First-principles data

compound	system	theory	remark	result
defect complex of an oxygen vacancy and an added fluorine atom near the a-HfO2/a-In2O3 heterointerface	a-HfO2 side of interface 1, d = 5.4 Å	HSE06	one site in one model; a nearby site is lower; a lower state of another sort isn't counted; a lower structure may be missing; not checked against measurements	Eb (positive if bound) vs. interstitial F 5.1 Å into amorphous HfO2, EF at the valence band maximum of amorphous In2O3 2.96 eV; F dissociation energy to interstitial F 5.1 Å into a-HfO2, EF at mid-gap of a-In2O3 2.96 eV; fluorine binding energy with respect to interstitial F 5.1 Å into amorphous HfO2 (positive = bound), Fermi level at the conduction-band minimum of amorphous In2O3 2.96 eV
the reaction AlH2(CH2CHCH2)* → AlH(CH2CHCH2)* + H* on Al/Ir-terminated IrAl(110)	-	r2SCAN+rVV10//rev-vdW-DF2	the same calculation in rev-vdW-DF2 missed its lab check	apparent activation barrier, referenced to the gas-phase reactant -4.12 eV
Nb(cyclo[CCHCHCHCH])Cp adsorbed on Si-terminated NbSi2(10-12)	-	rev-vdW-DF2	this method missed its lab check	formation energy referenced to solid Nb and gas-phase CH4 and H2 9.10 eV
Cl-adsorbed AlN(10-10) (θ = 8.6 Cl/nm², initially adsorbate-free surface)	lateral cell area of 0.93 nm²	r2SCAN+rVV10	a rebuilt layer, which a real surface needn't reach	Q_Bader (mean, before modification) of surface N that ends up bonded to 1 added Cl -2.42 e; ⟨q_Bader⟩ after modification, surface N coordinated by 1 added Cl -0.85 e; avg. N-Al back bond length, surface before modification, intact bonds, surface N with 1 added Cl 1.804 Å; avg. N-Al back bond length, modified surface, intact bonds, surface N with 1 added Cl 1.903 Å